First-principles data

TiFeN (space group P4/nmm) | HSE06 | bulk modulus 214 GPa
Al2PtSr (space group P21/m) | r²SCAN | bulk modulus 65 GPa
Co3Ir3Mo2 (space group Pm) | PET-OMat-S (machine-learned potential) | bulk modulus 270 GPa
FeHfMnRh (space group P4222) | SevenNet-l3i5 (machine-learned potential) | bulk modulus 167 GPa
C2Hf4N3V (space group I4mm) | SevenNet-l3i5 (machine-learned potential) | bulk modulus 230 GPa
CrNi2Al3 (space group P4/mmm) | PET-OMat-S (machine-learned potential) (remark: not the ground state) | bulk modulus 145 GPa
CsGeSb (space group P63mc), on the lattice of CsSnSb | MACE-MPA-0 (machine-learned potential) | bulk modulus 7 GPa
BaSrAl2F10 (space group C2) | PET-MAD-S 1.6 (machine-learned potential) | bulk modulus 21 GPa